Calculations on the gas-phase reaction Ta(SiMe3)F4 → TaF4 + SiMe3 with PBE0-D3(BJ) yield a R(Ta-Si_LG) in the reactant, LG = leaving group of 2.653 Å, a total bond order to the leaving ligand (Wiberg-Mayer analysis) of 0.85, a relaxed force constant of the dissociating bond of 131 N/m, a Bader charge of the leaving ligand in the reactant of 0.16 e and a non-ZPE-corrected dissociation energy to fragments in their unrelaxed geometries of 267 kJ mol⁻¹.